hydroxylated α-cristobalite SiO2(101) with 4.9 single silanols per nm², etch step (*CH2)(*O)2SiF + HF(g) + H2O(g) → (*O)2SiF2 + *CH3 + H2O(g) (HF breaking the Si-C back bond, with H2O as the proton's relay; CH2 in place of one of the site's O neighbours), in-plane supercell area: 1.63 nm2
functional: r2SCAN+rVV10
Bader charge of the reacting Si atom at the transition state: 3.32 e
Bader charge of the reacting C atom at the transition state: -1.38 e
Bader charge of the reacting F atom at the transition state: -0.87 e
Bader charge of the reacting O atom at the transition state: -1.16 e

amorphous Si3N4 with 4.3×10¹⁴ cm⁻² NH2 and 4.3×10¹⁴ cm⁻² NH, reaction Mo(CO)6 → MoC6O6(NH2)* (in which the surface's Si-N bond parts, with what it took from the surface in brackets) at a full inhibitor layer of 1,2,4-triazole (bound by triazole + NH2* → C2H2N3* + NH3; 3.4 per nm²), 1.16 nm² periodic slab model
functional: r2SCAN+rVV10
remark: one patch of a glass that a learned potential made; the slab has a lower form
Bader charge of the reacting Si atom at the transition state: 3.17 e
Bader charge of the reacting N atom at the transition state: -1.67 e
Bader charge of the reacting C atom at the transition state: 0.90 e
Bader charge of the reacting O atom at the transition state: -1.29 e

bare Mo(110), reaction Mo-[C5H13O2Si]* + MoO2Cl2 → Mo-MoOCl2(O[C5H13O2Si])* at a full inhibitor layer of trimethoxy(propyl)silane (bound by Si(nPr)(OMe)3 → SiC5H13O2* + CH2O* + ½ H2; 2.0 per nm²), 1.54 nm² cell
functional: r2SCAN+rVV10
Bader charge of the reacting Si atom at the transition state: 2.00 e
Bader charge of the reacting O atom at the transition state: -1.01 e

a-Si2N2O (NH2: 1.7 nm⁻², OH: 3.4 nm⁻², NH: 3.4 nm⁻²), reaction GeH4 → GeH3* + H* (with the H going to the surface's N or O, opening one of the surface's Si-N bonds), 1.18 nm² periodic slab model
functional: r2SCAN+rVV10
remark: an unconfirmed saddle; one patch of a glass that a learned potential made; the slab has a lower form
Bader charge of the reacting Si atom at the transition state: 3.15 e
Bader charge of the reacting N atom at the transition state: -1.77 e
Bader charge of the reacting Ge atom at the transition state: 0.53 e
Bader charge of the reacting H atom at the transition state: 0.46 e

clean W(110) surface, reaction SiH2(NEt2)2 → SiH2(NEt2)* + NEt2* (SiH2(NEt2)2 = bis(diethylamino)silane), 1.13 nm² periodic slab model
functional: r2SCAN+rVV10
remark: crowded by its periodic images
Bader charge of the reacting Si atom at the transition state: 1.61 e
Bader charge of the reacting N atom at the transition state: -1.19 e

amorphous Al2O3 film surface with an areal OH density of 7.2/nm², reaction O-[C3H9Si]* + MoO2Cl2 → O-MoOCl2(O[C3H9Si])* at a full inhibitor layer of (diethylamino)trimethylsilane (bound by SiMe3(NEt2) + H* → SiC3H9* + C4H11N; 2.7 per nm²), 1.11 nm² periodic slab model
functional: r2SCAN+rVV10
remark: one patch of a glass that a learned potential made; the slab has a lower form
Bader charge of the reacting Si atom at the transition state: 3.02 e
Bader charge of the reacting Mo atom at the transition state: 2.56 e

otherwise hydrogen-covered 4H-SiC(0001), reaction H2(g) + Cl* → H* + HCl(g) (exchange with a surface group; the two bonds swap partners) at a surface Si atom, adjacent Si-H group, surface supercell of 0.98 nm²
functional: r2SCAN+rVV10
Bader charge of the reacting Si atom at the transition state: 2.80 e
Bader charge of the reacting Cl atom at the transition state: -0.58 e

clean Ru(0001) surface, reaction Si(nPr)Cl3 → SiC3H7* + Cl* + Cl* + Cl* (Si(nPr)Cl3 = trichloro(propyl)silane), 1.01 nm² periodic slab model
functional: r2SCAN+rVV10
Bader charge of the reacting Si atom at the transition state: 2.76 e

clean Co(0001) surface, reaction SiMe2(NMe2)2 → SiMe2(NMe2)* + NMe2* (SiMe2(NMe2)2 = bis(dimethylamino)dimethylsilane), 0.84 nm² periodic slab model
functional: r2SCAN+rVV10
remark: crowded by its periodic images
Bader charge of the reacting Si atom at the transition state: 2.51 e
Bader charge of the reacting N atom at the transition state: -1.28 e